Calculated properties

formula, symmetry, functional, result
Al3Ni2PtZr3, P-62m, DFT-r2SCAN, quadrupole coupling size (Ni) 9.33 MHz; highest NQR line (Ni) 4.67 MHz; field gradient Vzz (Al) -0.58 ×10²¹ V/m²; field gradient's asymmetry (Al) 0.51; quadrupole coupling size (Al) 2.04 MHz; highest NQR line (Al) 0.585 MHz
MgMnO6V2, Cm, r2SCAN+U, quadrupole coupling size (Mn) 48.1 MHz; highest NQR line (Mn) 14.2 MHz
InNbZr2, P4/mmm, DFT-r2SCAN, quadrupole coupling size (Nb) 64.8 MHz; highest NQR line (Nb) 10.8 MHz; field gradient Vzz (In) -8.00 ×10²¹ V/m²; field gradient's asymmetry (In) 0.00; quadrupole coupling size (In) 149 MHz; highest NQR line (In) 24.9 MHz
Al2CuSr2, Immm, DFT-r2SCAN, quadrupole coupling size (Cu) 11.1 MHz; highest NQR line (Cu) 6.11 MHz; field gradient Vzz (Al) -1.42 ×10²¹ V/m²; field gradient's asymmetry (Al) 0.34; quadrupole coupling size (Al) 5.03 MHz; highest NQR line (Al) 1.48 MHz
Li2NaSb2Y, P-3m1, DFT-r2SCAN, quadrupole coupling size (Sb) 15.5 MHz; highest NQR line (Sb) 4.65 MHz
Bi3LaTi, Pbcm, r2SCAN+rVV10, quadrupole coupling size (Ti) 19.8 MHz; highest NQR line (Ti) 4.22 MHz
Ge2NbTaZr2, Immm, DFT-r2SCAN, quadrupole coupling size (Ta) 438 MHz; highest NQR line (Ta) 86.1 MHz; field gradient Vzz (Nb) 1.83 ×10²¹ V/m²; field gradient's asymmetry (Nb) 0.92; quadrupole coupling size (Nb) 14.2 MHz; highest NQR line (Nb) 2.19 MHz
Cl4Cs6O, R-3c, r2SCAN+rVV10, quadrupole coupling size (O) 0.083 MHz; highest NQR line (O) 0.025 MHz
B2Ba2Mg2O10Te, Cmce, DFT-r2SCAN, quadrupole coupling size (Mg) 3.99 MHz; highest NQR line (Mg) 1.11 MHz; field gradient Vzz (B) 2.75 ×10²¹ V/m²; field gradient's asymmetry (B) 0.40; quadrupole coupling size (B) 2.70 MHz; highest NQR line (B) 1.39 MHz
LaPdAg2, Cmcm, DFT-r2SCAN, quadrupole coupling size (Pd) 216 MHz; highest NQR line (Pd) 63.3 MHz; field gradient Vzz (Ag) -1.35 ×10²¹ V/m²; field gradient's asymmetry (Ag) 0.03
SrCrTeO6, P312, DFT-r2SCAN, quadrupole coupling size (O) 6.00 MHz; highest NQR line (O) 1.66 MHz
Mn2TaV, Pmma, DFT-r2SCAN, quadrupole coupling size (V) 0.633 MHz; highest NQR line (V) 0.123 MHz
V2Ru5Ge, Pbam, DFT-r2SCAN, quadrupole coupling size (Ge) 26.4 MHz; highest NQR line (Ge) 4.40 MHz
Ca2Ge3Ni4Sb, P-4m2, DFT-r2SCAN, quadrupole coupling size (Sb) 263 MHz; highest NQR line (Sb) 79.0 MHz
Cu2La5Pd, I4/mcm, DFT-r2SCAN, quadrupole coupling size (Cu) 29.0 MHz; highest NQR line (Cu) 14.7 MHz
Sr2Au4In3Ga, P-4m2, DFT-r2SCAN, quadrupole coupling size (Ga) 8.98 MHz; highest NQR line (Ga) 4.49 MHz
MgNb2O6, P21/c, DFT-r2SCAN, quadrupole coupling size (Nb) 61.6 MHz; highest NQR line (Nb) 9.71 MHz
Ba2BeP2, Ibam, r2SCAN+rVV10, quadrupole coupling size (Be) 0.0067 MHz; highest NQR line (Be) 0.0034 MHz; field gradient Vzz (P) -1.91 ×10²¹ V/m²; field gradient's asymmetry (P) 0.58
AlCoHf, P-62m, DFT-r2SCAN, quadrupole coupling size (Al) 3.78 MHz; highest NQR line (Al) 1.12 MHz
RuSb6Zn, C2/m, r2SCAN+rVV10, quadrupole coupling size (Zn) 2.73 MHz; highest NQR line (Zn) 0.787 MHz
Ge2HfPt7, I4/mmm, DFT-r2SCAN, quadrupole coupling size (Ge) 1.97 MHz; highest NQR line (Ge) 0.328 MHz
Cl2FrTl, R-3m, r2SCAN+rVV10, quadrupole coupling size (Cl) 0.465 MHz; highest NQR line (Cl) 0.233 MHz
BaIrLa, R-3m, r2SCAN+rVV10, quadrupole coupling size (La) 22.5 MHz; highest NQR line (La) 4.83 MHz
Ag3InZn, P-1, DFT-r2SCAN, quadrupole coupling size (In) 78.8 MHz; highest NQR line (In) 12.3 MHz